Calculated properties

Within DFT-PBEsol, MoCo2Al intermetallic (P4/mmm) is found to have a N(E) within ~0.2 eV of E_F of 0.513 states/eV per atom, an average electron speed at the Fermi level of 3.698 10⁵ m/s, an isotropic shear modulus μ (Hill approximation) of 138.7 GPa, a modulus of elasticity (Hill average) of 347.9 GPa, a single-crystal elastic constant C11 of 433.3 GPa and a single-crystal elastic constant C12 of 116.2 GPa. Within DFT-PBEsol, a (11-20)-oriented Ni3GeSi surface (P-6m2) (11.4 Å slab) is found to have a N(E) within ~0.2 eV of E_F of 0.538 states/eV per atom. The (100) surface plane of zirconium titanium nitride Zr2TiN2 (C2/m) (9.2 Å slab) was studied in mBEEF, where its N(E) within ~0.2 eV of E_F equals 0.801 states/eV per atom. Within WC, the (100) surface plane of Ag2GaAl6 intermetallic (C2/m) (12.7 Å slab) is found to have a N(E) within ~0.2 eV of E_F of 0.444 states/eV per atom.